DFT results

Compound, Space group, Theory, Electron band mass [m_0]
TiZrSrBaO6, F-43m, PBEsol+U, 0.57